* KTl2USe4 [P2/m]: r²SCAN+rVV10 distance to the next valence band of its spin 0.07 eV
* Sr6Bi3P [P21/c]: r²SCAN shifted to the HSE06 gap with spin–orbit coupling refractive index at 589 nm (along b) 3.32, refractive index at 589 nm (nearly perpendicular to the bc plane) 3.35, refractive index at 589 nm (at 5° from c) 3.64